First-principles data

We ran a hydrogen-like model (on r2SCAN+rVV10's band mass) on interstitial F in As2Te2Se (space group R-3m) (remark: a hydrogen-like estimate) and found that its acceptor energy level EA measured from the top of the valence band is 0.00 eV and its deepest defect level measured from the nearest band edge is 0.00 eV. We ran r2SCAN meta-GGA on MgB2O4 (space group C2/c) and found that its heat of formation is -2.72 eV per atom.